Simulation summary

When Na3TlF6 (space group P21/c) is calculated with r2SCAN+rVV10, the average electron effective mass is 0.80 m₀. When ZnGa4SnSi3O15 (space group P21/m) (carriers: electrons) is calculated with HSE06 with spin-orbit coupling where it matters, over all directions, the average electron effective mass is 0.46 m₀.